Computed values

* Si substituting for Al at the Σ3 (111)[11̄0] symmetric tilt grain boundary in RuAl with the CsCl structure, optimal segregation site, A = 0.62 nm² per solute atom: r2SCAN meta-GGA nearest Ru neighbour distance from the Si solute 2.40 Å, nearest Al neighbour distance from the Si solute 2.99 Å, Bader charge of the Si solute 0.64 e, Voronoi polyhedral volume of the Si solute atom 13.8 Å³
* a-Al₂O₃-coated a-InGaZnO₄, Zn atom (bonded to 3 O at 2.04 to 2.18 Å and 1 Ga at 2.41 Å; 3.4 Å from the defect's centre; 1.8 Å into the amorphous InGaZnO4 from the interface) at C on O's site with added H (charge +3; 0.3 Å into the amorphous InGaZnO4 from the interface) in a stack: r²SCAN ΔSCF on HSE06 geometries (remark: atoms' shifts narrowly missed their lab check; one small model of the interface; includes a wider rearrangement of the stack; atoms move off their sites; a lower structure may be missing) Zn 2p CLS vs. the same atom with the defect absent 0.40 eV
* solid Ni(C13H15)2 (C13H15 has SMILES CC(C)(C)[c-]1ccc2ccccc21), molecular solid, P1̄, 2 f.u. per primitive cell: rev-vdW-DF2 (remark: the crystal's structure is less sure, from a coarse mesh) density 1.333 g cm⁻³
* clean Mo(110) surface, F atom (bonded to 3 Mo of the surface) of reacted CF2 (split into CF (on Mo) and F (on Mo)), surface concentration Γ = 0.89 nm⁻²: r²SCAN+rVV10 (remark: other products may be lower) shortest F–Mo bond length to the surface 2.14 Å, F-Mo bond length to surface (max) 2.29 Å, perpendicular height above the outermost heavy atom of the adsorbate-free substrate 1.5 Å
* organosilicate glass (SiCOH) with two methyl groups to three Si (modelled as Si27C18O45H54), reaction Si-O + HF → Si-F + H-O of one molecule with one Si-O bond, at one 1.63 Å bond picked for a low transition state, with the attacked Si bonded to 3 O and 1 C, and the leaving O to 2 Si at an angle of 134° to the bond: rev-vdW-DF2 on r²SCAN+rVV10 geometries (remark: the same calculation in r2SCAN+rVV10 missed its lab check on reaction energies; the glass is a bond-switching model) E(product) − E(empty glass) − E(free molecule) -0.25 eV
* H-saturated Ge(100)-2×1 (two H per dimer, one on each Ge), cell's unreacted Ge-H bonds (7, held in place) around the step Ge-H* + SiMe3(NMe2) → Ge-SiMe3* + HNMe2, supercell cross-section 1.3 nm²: PBEsol Born charges (remark: not checked against measurements; the product may have lower forms; rough, from few k-points) total infrared stretching intensity after the reaction step, polarised perpendicular to the surface 143 km/mol
* Mo(NMe2)4 adsorbed on α-cristobalite SiO2(101) with 2.4 OSiMe3 and 2.4 OH per nm², molecular adsorption, coverage 0.61 nm⁻²: r²SCAN+rVV10 (remark: not checked against measurements; one of several forms of this termination) adsorption energy (negative if bound) -0.62 eV
* TiHF₃* → TiF₃* + H* step on the Al-terminated γ-TiAl(110) slab: harmonic transition-state theory on RPBE//rev-vdW-DF2 (remark: may include the slab's own magnetism; the saddle is mainly another motion than the bond's breaking) log10(k_rev/s⁻¹) at 300 °C, per site at unit coverages 9.5
* interstitial H in amorphous In-Ga oxide (In:Ga = 1:5), charge -1, with H bonded to Ga at 1.53 Å, and 2.34 Å from the nearest O: r2SCAN meta-GGA (remark: a learned potential made the glass; this method's wavenumbers just missed their lab check) highest-frequency H vibrational mode (harmonic) 2066 cm-1, net atomic charge of H from Bader analysis -0.36 e
* overlayer of C₆H₆ on Si-terminated C54-phase TiSi₂(111), cell cross-section 1.82 nm^2: r²SCAN+rVV10//rev-vdW-DF2 (remark: not checked against measurements; at best metastable in rev-vdW-DF2; lies above a mixture of thinner and denser layers in rev-vdW-DF2) coverage-averaged adsorption energy at 2.8/nm², per adsorbate, negative when stable -0.24 eV
* H-covered GaN(0001)-2×2 with N adatoms, neutral Ca atom on Ga's site, 1.05 nm² cell: r²SCAN+rVV10 (remark: this method missed its lab check; includes a rearrangement of the surface; other bonds change too; the polar slab has an unscreened field) segregation energy from the fifth atomic layer to the top atomic layer (a covered site) (negative if favourable) -1.43 eV
* a-InGaZnO₄ (cooling rate 270 K/ps), O atom (bonded to 2 In and 2 Zn; 3.64 Å from the defect) at interstitial H (charge +1; as a hydroxyl; nearest metals In at 2.6 Å, In at 2.7 Å, In at 2.8 Å, Ga at 2.8 Å and Zn at 2.9 Å): HSE06 on r²SCAN geometries (remark: such values missed their lab check; a learned potential made the glass; includes a lasting rearrangement of the glass) oxygen-17 quadrupolar coupling C_Q 3.34 MHz
* OH-covered wurtzite CoO(0001) (5.7 bridging OH/nm²) as a model for the native oxide on Co, reaction Ru(tmm)(CO)3 → C7H5O3Ru* + H* (by C-H scission, and then H2O leaves to the gas; Ru(tmm)(CO)3 = tricarbonyl(trimethylenemethane)ruthenium) at a full inhibitor layer of acetylacetone (enol) (bound by Hacac + OH* → C5H7O2* + H2O; 2.8 per nm²), less one molecule per cell,, 1.40 nm² periodic slab, gas held at 10 Pa: transition-state theory on optB88-vdW//r²SCAN+rVV10 (remark: not checked against measurements; an unconfirmed saddle; other bonds change too; this method nearly closes the oxide's gap; with estimated vibrations) Arrhenius parameter Ea for the rate constant from the adsorbed state at 250 °C 0.60 eV, log10 of the forward rate constant from the adsorbed state (s⁻¹) at 250 °C 6.8, log10 of the reverse rate constant in s⁻¹ at 250 °C 11.5, log10 of the reactive sticking coefficient at 250 °C -5.8
* hydroxylated monoclinic ZrO2(-111), with 4.5 bridging OH per nm², reaction OH* + aniline → NHPh* + H2O (surface group's replacement), 1.33 nm² cell: RPBE//r²SCAN+rVV10 (remark: not checked against measurements; the barrier may be largely the molecule's release from another site; the product isn't quite the equation's) activation barrier from the adsorbed state 0.44 eV, TS energy vs. separated reactants 0.30 eV, barrier for the back reaction of the adsorbed products 0.02 eV, Ea,overall incl. desorption (largest energy increase from any state to a later one) 1.00 eV
* a-InGaZnO (In:Ga:Zn = 5:1:6), O atom (bonded to 3 In and 1 Zn at 1.94 to 2.29 Å), quenched sample no. 1, free of defects: LAK on r²SCAN geometries (remark: such values missed their lab check; a learned potential made the glass) oxygen-17 quadrupolar coupling C_Q 2.00 MHz
* a shorted capacitor of polar (Pca21) ZrO2 (001) between NiAl(110) electrodes, 8 cation planes thick, CsCl-type NiAl strained to fit the film, abrupt single-domain model, polarization counted from cubic fluorite, planes counted from the interface that the polarization points away from: r²SCAN+rVV10 (remark: not checked against measurements; the electrode is strained by up to 7.8%; an electrode reconstructed) electronic density of states D(EF) in cation layer 1 0.030 per eV per cation, electronic density of states D(EF) in cation layer 2 0.0014 per eV per cation, electronic density of states D(EF) in cation layer 3 0.00013 per eV per cation, electronic density of states D(EF) in cation layer 4 1.4e-05 per eV per cation, electronic density of states D(EF) in cation layer 5 6.7e-05 per eV per cation, electronic density of states D(EF) in cation layer 6 0.00089 per eV per cation